{"compound": "aluminum replacing hafnium paired with a vacancy of oxygen at the 180-degree domain wall on (010) in polar orthorhombic (Pca21) HfO2", "system": "opposite sign of tetragonal distortion in the two domains, no polar-layer offset, local Pbca structure, defect of charge +1 at fractional coordinates (0, 0, 0) and (-0.25, -0.25, -0.25) of the paraelectric parent, 3-coordinated oxygen site, wall area 53 Å² per defect", "method": "PBEsol on r²SCAN+rVV10 geometries", "remark": "not checked against measurements; the defect partly reverses its neighbours; the defect changes its form as the wall passes; uncorrected for its images' field, which can attract the wall", "absolute difference in defect energy between the two domains [eV]": 0.180}
{"compound": "diamond cubic Si", "space_group": "No. 227", "system": "complex of a substitutional Zn impurity and a substitutional Sn impurity, charge -1, spin 1/2, about C3v symmetry, nucleus: Si with 4 Si at 2.35 to 2.36 Å, 3.91 Å from the atom with the most spin, mean of 3 alike", "method": "hybrid DFT (HSE06)", "remark": "the isotropic part lacks core polarization", "Si-29 contact hyperfine constant [MHz]": -15.4, "²⁹Si anisotropic hyperfine parameter b (with A∥ = a + 2b) [MHz]": -3.72}
{"compound": "alpha-Al2O3", "space_group": "No. 167", "system": "Hf dopant on an Al site, total spin moment of 0 μB in the -1 charge state and 1 μB in the -2 charge state", "method": "DFT (r2SCAN)", "remark": "one charge would lose its carrier to a band; such barriers missed their lab check, and real ones can be far lower", "classical electron trapping barrier from configuration-coordinate potential energy curves, defect charge -1 before capture [eV]": 0.35}
{"compound": "low quartz (SiO2)", "system": "complex of an O-site vacancy and a Sn dopant on a Si site, total spin moment of 0 μB in the 0 charge state and 1 μB in the -1 charge state", "method": "hybrid DFT (HSE06)", "remark": "such barriers missed their lab check, and real ones can be far lower", "classical electron trapping barrier from configuration-coordinate potential energy curves, defect charge 0 before capture [eV]": 0.02, "ΔE_b for e⁻ capture (Marcus), initial charge state 0 [eV]": 0.01}